Calculated properties

compound & symmetry & method & remark & largest atom-resolved magnetic moment [μ_B] & magnetisation μ$_{0M}$ [T] & energy gain of the FM state over the most stable alternative spin configuration [meV per magnetic atom] \\
\hline
MnFe$_{15}$P$_{64}$ & C2 & r²SCAN & the magnetic order is undecided & 1.10 & 0.01 & 0.0 \\